First-principles data

Formula & Symmetry & System & Theory & Result \\
\hline
rhombohedral In3O2 & R-3m & spin-orbit: if heavy & linear response in r2SCAN & electron-phonon coupling parameter λ_el-ph 0.60 \\
NaPd3H4 & Pbam & - & a learned potential, harmonic, on a structure that the potential relaxed and DFT didn't & lowest Γ-point optical phonon frequency from a machine-learned potential (negative if imaginary) 56 1/cm; highest Γ-point phonon frequency without LO-TO splitting (machine-learning potential) 1290 1/cm; lowest phonon frequency at cell-doubling wavevectors from a machine-learning potential (negative if imaginary) 29 1/cm; most negative phonon frequency (MLIP, 0 if no imaginary modes) -34 1/cm; maximum phonon frequency (machine-learning potential) 1490 1/cm \\